Calculated properties

We ran r2SCAN on tin disulfide [I41/amd, #141] and found that its electronic permittivity is 8.35. When SnS2 (P-3m1) is measured, the electronic permittivity is 5.7 (along c, infrared reflectivity).
We ran r2SCAN on Ga2SiO5 [P21/m, #11] and found that its volume is 10.5 Å³/atom.
We ran r2SCAN on YSnSbO6 [P321, #150] and found that its formation energy is -2.26 eV/atom.
When Rb2C6H [R-3m] is calculated with r2SCAN+rVV10, the net magnetic moment is 0.00 μB/atom.
We ran r2SCAN on SiAsCl2 [C2/m, #12] and found that its electronic permittivity by r2SCAN is 4.01.
When SbAsO2F2 [P-1, #2] is calculated with r2SCAN+D4, the net magnetic moment is 0.00 μB/atom.
When LaZrTaO6 [P321, #150] is calculated with r2SCAN, the electronic permittivity is 4.41, the lowest optical vibration at Γ is 57 cm⁻¹, the highest vibration at Γ, with the longitudinal shift is 792 cm⁻¹ and the mean frequency of the polar vibrations is 138 cm⁻¹.
We ran r2SCAN on KCuO [I4/mmm, #139] and found that its density is 3.36 g/cm³, its energy above competing phases is -60 meV/atom and its cohesive energy is 3.62 eV/atom. As measured, KCuO (KAgO type, I-4m2) has a density of 3.27 g/cm³ (directly measured density).
We ran r2SCAN on calcium perrhenate [I-4, #82] (remark: without LO-TO splitting) and found that its highest zone-center phonon frequency is 994 cm-1.
When CaP5 [P21/m, #11] is calculated with PBEsol, the net magnetic moment is 0.00 μB/atom.
We ran r2SCAN on BaAu2TiS4 [I222, #23] and found that its density is 5.82 g/cm³, its energy above competing phases is 48 meV/atom and its cohesive energy is 4.39 eV/atom.
When Ge2TeSe [R3m, #160] (temperature: 600, bands: hse06, carriers: holes, doping: 19) is calculated with strained cells' stresses (r2SCAN+rVV10), the longitudinal modulus, as AMSET was given it is 59 GPa.
We ran PBEsol on ScMo2B4 [Immm] and found that its density is 6.77 g/cm³ and its states at Fermi level is 0.24 per eV per atom.
When CaPt2Au3 [P6/mmm, #191] is calculated with r2SCAN, the net magnetic moment is 0.00 μB/atom.
We ran HSE06 on Ca2ScAsO6 [R-3, #148] and found that its calculated least direct gap is 5.52 eV.
When BaAg2S2 [P-3m1, #164] (gap: HSE06, wavelength: 589, thickness: 500) is calculated with r2SCAN with independent particles and HSE06's gap, the spread of the onset of absorption between polarisations is 0.14 eV, the absorption coefficient at 589 nm is 1.87 per μm, the limiting solar efficiency of a film 500 nm thick is 21.6 % and the electronic permittivity by independent particles is 6.10.